Computed values

Compound  Case  Theory  Remark  Result
antipolar orthorhombic (Pbca) HfO2 with Mn on 9.38% of the cation sites and compensating vacancies on 4.69% of the O sites  stress-free, one quasi-random Hf29Mn3O61 cell  r2SCAN+rVV10  -  effective coordination number of Mn 5.4; mean bond length around Mn 2.160 Å; effective coordination number of Hf 6.6; mean bond length around Hf 2.125 Å; effective coordination number of O 3.5; mean bond length around O 2.128 Å
the rock-salt TiC(001) / fcc Ir(111) junction  listed from the bottom up, matched at 11:16 surface cells, strained by up to 1%, each crystal's close-packed rows turned from the last one's by 4°  r2SCAN + Landauer transport  this method missed its lab check on sharp joins of pure metals; an idealized interface  AR 3.40 fΩ m²; ⟨R⟩ for electrons incident from the bottom TiC 38.1 %; R̄ (incident from top Ir) 90.0 %; ballistic Landauer conductance per unit area 0.1882 ×10¹⁵ S/m²
amorphous InGaZnO4 (cooled at 3 K/ps)  In atom (neighbours O at 2.06, 2.15, 2.17, 2.18, 2.42 and 2.50 Å; nearest metal In at 3.11 Å; 3.95 Å from the defect) at an O vacancy (charge +1; the missing O was bonded to 2 In, 1 Ga and 1 Zn; nearest metals Ga at 1.5 Å, Zn at 2.0 Å, In at 2.1 Å, In at 2.6 Å and Zn at 3.3 Å)  LAK on r2SCAN geometries  not checked against measurements; a learned potential made the glass; the isotropic part lacks core polarization; this form is never the stable one in HSE06  isotropic part of the ¹¹⁵In hyperfine tensor 84.0 MHz; smallest-magnitude principal value of the ¹¹⁵In hyperfine tensor 80.0 MHz; principal hyperfine parameter A$_{ii}$ of ¹¹⁵In (second largest in magnitude) 81.0 MHz; largest-magnitude principal value of the ¹¹⁵In hyperfine tensor 92.0 MHz
gas-phase dissociation Sn(iPr)(NMe2)3⁺ → Sn(NMe2)3 + iPr⁺  -  ωB97M-V//ωB97X-D3(BJ)  not checked against measurements  dissociation energy D_0 2.70 eV